| Compound | Symmetry | Theory | Remark | Energy of mixing from TaNb3B4 and TaNb3C4 in the Cm structure [meV/atom] |
|---|---|---|---|---|
| monoclinic TaNb3BC3 | Cm | PBEsol | doubtful: the cell and its end members may not have kept one structure | 456.6 |